{"compound": "MoPt5", "space_group": "P-62m", "method": "MACE-MPA-0 (machine-learned potential)", "VRH shear modulus G [GPa]": 78.81, "Hill-averaged Young's modulus [GPa]": 214.5, "elastic constant C11 [GPa]": 381.5, "elastic constant C12 [GPa]": 210.0, "elastic constant C13 [GPa]": 186.5, "elastic constant C33 [GPa]": 388.3}
{"compound": "In2 La1 Mg1 Pd4", "space_group": "#166", "method": "PBEsol+DMFT", "maximum long-time d-shell magnetic moment in the paramagnetic phase [Bohr magnetons]": 0.012, "maximum instantaneous local moment of a d shell [Bohr magnetons]": 0.664, "quasi-particle mass in units of the bare band mass": 1.007}